Calculated properties

When MoO3 (molybdenum trioxide) (P31m) is calculated with r²SCAN, for one domain at 0 K, the size of the longitudinal piezoelectric coefficient d along c is 45.4 pC/N.
We ran r²SCAN, for one domain at 0 K on SnAuTb3S7 (P63) and found that its size of the longitudinal piezoelectric coefficient d along c is 31.7 pC/N.
We ran r²SCAN+rVV10, for one domain at 0 K on LiCaLaN2 (P3m1) and found that its size of the longitudinal piezoelectric coefficient d along c is 25.0 pC/N.
When Zr2CeO6 (Pca21) is calculated with PBEsol, for one domain at 0 K, the size of the longitudinal piezoelectric coefficient d along c is 1.1 pC/N.
We ran r²SCAN, for one domain at 0 K on CaHF (calcium hydride fluoride) (F-43m) and found that its size of the longitudinal piezoelectric coefficient d along c is 0.0 pC/N.